pair of neutral Rb and Xe atoms in vacuum, lowest electronic state found, spin-unrestricted by scalar-relativistic Hartree-Fock (remark: unlike r2SCAN's) => number of spin-up minus spin-down electrons with the atoms 1 Å apart 3, number of spin-up minus spin-down electrons with the atoms 1.4 Å apart 3
an isolated pair of neutral N and Lu atoms, lowest electronic state found, spin-unrestricted by scalar-relativistic MP2 (remark: unlike r2SCAN's) => number of spin-up minus spin-down electrons with the atoms 1.6 Å apart 2
pair of neutral Fe and Zr atoms in vacuum, lowest electronic state found, spin-unrestricted by scalar-relativistic r2SCAN (remark: spin-contaminated, so the true ground state's may differ) => number of spin-up minus spin-down electrons with the atoms 1.2 Å apart 0.00, number of spin-up minus spin-down electrons with the atoms 1.3 Å apart 0.00, number of spin-up minus spin-down electrons with the atoms 1.4 Å apart 0.00, number of spin-up minus spin-down electrons with the atoms 1.5 Å apart 0.00, number of spin-up minus spin-down electrons with the atoms 1.8 Å apart 0.00
an isolated pair of neutral He and Ta atoms, lowest electronic state found, spin-unrestricted by scalar-relativistic LDA (remark: unlike r2SCAN's) => number of spin-up minus spin-down electrons with the atoms 0.4 Å apart 3, number of spin-up minus spin-down electrons with the atoms 0.6 Å apart 1, number of spin-up minus spin-down electrons with the atoms 0.7 Å apart 1, number of spin-up minus spin-down electrons with the atoms 0.8 Å apart 1, number of spin-up minus spin-down electrons with the atoms 0.9 Å apart 1, number of spin-up minus spin-down electrons with the atoms 1 Å apart 1
pair of neutral B and Nb atoms in vacuum, lowest electronic state found, spin-unrestricted by scalar-relativistic LDA (remark: unlike r2SCAN's) => number of spin-up minus spin-down electrons with the atoms 1.6 Å apart 0.00
pair of neutral N and Sc atoms in vacuum, lowest electronic state found, spin-unrestricted by scalar-relativistic CCSD(T) (remark: the basis may hold a barely bound electron too tightly; unlike r2SCAN's) => number of spin-up minus spin-down electrons with the atoms 0.5 Å apart 2
pair of neutral In and Os atoms in vacuum, lowest electronic state found, spin-unrestricted by scalar-relativistic r2SCAN => number of spin-up minus spin-down electrons with the atoms 0.4 Å apart 3, number of spin-up minus spin-down electrons with the atoms 0.5 Å apart 3, number of spin-up minus spin-down electrons with the atoms 0.6 Å apart 1, number of spin-up minus spin-down electrons with the atoms 0.7 Å apart 1, number of spin-up minus spin-down electrons with the atoms 0.8 Å apart 1, number of spin-up minus spin-down electrons with the atoms 0.9 Å apart 1
pair of neutral I and Au atoms in vacuum, lowest electronic state found, spin-unrestricted by scalar-relativistic MP2 (remark: unlike r2SCAN's) => number of spin-up minus spin-down electrons with the atoms 0.6 Å apart 2, number of spin-up minus spin-down electrons with the atoms 0.7 Å apart 2, number of spin-up minus spin-down electrons with the atoms 0.9 Å apart 2
pair of neutral C and Ag atoms in vacuum, lowest electronic state found, spin-unrestricted by scalar-relativistic r2SCAN => number of spin-up minus spin-down electrons with the atoms 0.15 Å apart 1, number of spin-up minus spin-down electrons with the atoms 0.2 Å apart 3, number of spin-up minus spin-down electrons with the atoms 0.25 Å apart 3, number of spin-up minus spin-down electrons with the atoms 0.3 Å apart 3, number of spin-up minus spin-down electrons with the atoms 0.35 Å apart 3, number of spin-up minus spin-down electrons with the atoms 0.4 Å apart 3
pair of neutral As and Ta atoms in vacuum, lowest electronic state found, spin-unrestricted by scalar-relativistic r2SCAN => number of spin-up minus spin-down electrons with the atoms 0.35 Å apart 0.00, number of spin-up minus spin-down electrons with the atoms 0.4 Å apart 0.00, number of spin-up minus spin-down electrons with the atoms 0.45 Å apart 0.00, number of spin-up minus spin-down electrons with the atoms 0.5 Å apart 0.00, number of spin-up minus spin-down electrons with the atoms 0.6 Å apart 0.00, number of spin-up minus spin-down electrons with the atoms 0.7 Å apart 0.00
pair of neutral Na and K atoms in vacuum, lowest electronic state found, spin-unrestricted by scalar-relativistic r2SCAN => number of spin-up minus spin-down electrons with the atoms 1.6 Å apart 0.00, number of spin-up minus spin-down electrons with the atoms 1.8 Å apart 0.00, number of spin-up minus spin-down electrons with the atoms 2 Å apart 0.00, number of spin-up minus spin-down electrons with the atoms 2.2 Å apart 0.00, number of spin-up minus spin-down electrons with the atoms 2.4 Å apart 0.00, number of spin-up minus spin-down electrons with the atoms 2.6 Å apart 0.00
pair of neutral Cl and Ta atoms in vacuum, lowest electronic state found, spin-unrestricted by scalar-relativistic MP2 (remark: less sure, as one determinant describes the pair poorly; unlike r2SCAN's) => number of spin-up minus spin-down electrons with the atoms 2 Å apart 2